Calculated properties

Na2EuMgSb2 (Pmc21) / r2SCAN+rVV10 / avg. Bader charge (Na) 0.81 e / avg. Bader charge (Eu) 1.26 e / avg. Bader charge (Mg) 1.50 e / avg. Bader charge (Sb) -2.19 e
Ba2Ag2Au (C2/m) / r2SCAN / avg. Bader charge (Ba) 1.24 e / avg. Bader charge (Ag) -0.74 e / avg. Bader charge (Au) -1.00 e
KIn3Cl4 (P2/c) / r2SCAN+rVV10 / avg. Bader charge (K) 0.85 e / avg. Bader charge (In) 0.74 e / avg. Bader charge (Cl) -0.77 e
Cs2CaEuSb2 (P-4m2) / r2SCAN+rVV10 / avg. Bader charge (Cs) 0.69 e / avg. Bader charge (Ca) 1.38 e / avg. Bader charge (Eu) 1.21 e / avg. Bader charge (Sb) -1.98 e
TaNi6Cu (P-6m2) / r2SCAN / avg. Bader charge (Ta) 1.29 e / avg. Bader charge (Ni) -0.24 e / avg. Bader charge (Cu) 0.13 e
SrIr2In9 (P6/mmm) / r2SCAN / avg. Bader charge (Sr) 1.43 e / avg. Bader charge (Ir) -1.34 e / avg. Bader charge (In) 0.14 e
Ca3Rh6Sn5 (Pmmn) / r2SCAN / avg. Bader charge (Ca) 1.41 e / avg. Bader charge (Rh) -0.85 e / avg. Bader charge (Sn) 0.17 e
LaPtCuIn2 (P4/nmm) / r2SCAN / avg. Bader charge (La) 1.64 e / avg. Bader charge (Pt) -1.53 e / avg. Bader charge (Cu) -0.47 e / avg. Bader charge (In) 0.18 e